Computed values

an O vacancy near the interface of amorphous SiO2 on amorphous InGaZnO4 (model 2), 3.0 Å into the amorphous SiO2 from interface 2, at a site bonded to 2 Si | HSE (remark: one site in one model; one charge is only metastable; a nearby site is lower; a lower state of another sort isn't counted; this method missed its lab check) | E_t − E_v (+2/0), a-InGaZnO4: 2.78 eV | CTL (+2/0) depth below the a-InGaZnO4 CBM: -0.16 eV | E_t − E_v (+2/0), a-SiO2: 3.67 eV | CTL (+2/0) depth below the a-SiO2 CBM: 3.80 eV
nitrogen substituting for oxygen together with added hydrogen near the amorphous Al2O3/amorphous InGaZnO4 interface, 2.5 Å into the amorphous InGaZnO4 from interface 1 | r²SCAN (remark: one site in one model; a metastable level in HSE06; the glass itself may hold the carrier; the same calculation in HSE06 missed its lab check) | E_t − E_v (+1/0), a-InGaZnO4: 0.13 eV